Computed values

When the reaction MoOF4 → MoOF3* + F* at a full inhibitor layer of (dimethylamino)trimethylsilane (bound by SiMe3(NMe2) + H* → SiC3H9* + C2H7N; 2.8 per nm²) on amorphous SiO2 with 4.1 OH/nm² (1.45 nm² cell, gas at 10 Pa) is calculated with transition-state theory on HSE06-D3(BJ)//r2SCAN+rVV10 (remark: not checked against measurements; an unconfirmed saddle; one patch of a glass that a learned potential made; the slab has a lower form; with estimated vibrations), the log10[k(400 °C)/s⁻¹] for the adsorbed precursor state reacting is 1.8.
We ran HSE06 on r2SCAN geometries on an O atom (bonded to 4 In; to 4 In and 1 Zn without the defect; 2.88 Å from the defect) at interstitial H (charge +1; as a hydroxyl; nearest metals Zn at 2.6 Å, Ga at 2.6 Å, Zn at 2.7 Å, In at 2.8 Å and In at 3.2 Å) in a-InGaZnO4 (cooling rate 3 K/ps) (remark: such values missed their lab check; a learned potential made the glass; includes a lasting rearrangement of the glass; the sign means little, as η is near 1) and found that its ¹⁷O quadrupole coupling constant (C_Q) is -1.73 MHz.
We ran one-shot HSE06 on r2SCAN+rVV10 orbitals and geometries on a free-standing HfO2 slab (parent phase: polar orthorhombic Pca21, orientation: (101), cation layers: 12) (polar axis c, bare) (remark: not checked against measurements; includes the effect of the field from its faces' net charge; it may have no barrier to the lower form; only metastable) and found that its slab energy in excess of the bulk crystal divided by the total area of both surfaces is 2.052 J/m2 and its total energy relative to the bulk m-phase (P21/c) is 460.4 meV per cation.
We ran rev-vdW-DF2 on NH2N* on Ru(10-11) (remark: this method missed its lab check) and found that its reaction energy of formation from gaseous NH3 and gaseous H2 is 0.43 eV.
When the reaction [C4H7O]* + HfCl4 → Cl* + [C4H7O]HfCl3* at a full inhibitor layer of butanal (bound by butanal → C4H7O* + ½ H2; 5.9 per nm²), less one molecule per cell, on bare Mo(110) (1.54 nm² cell) is calculated with r2SCAN+rVV10 (remark: an inhibitor lifts off the surface, over an unknown barrier; an unconfirmed saddle; includes a rearrangement of the surface), the d(Hf–O) of the reacting pair at the TS is 2.93 Å, the d(Hf–Cl) of the reacting pair at the TS is 2.59 Å, the d(Cl–Mo) of the reacting pair at the TS is 2.66 Å and the d(O–Mo) of the reacting pair at the TS is 2.22 Å.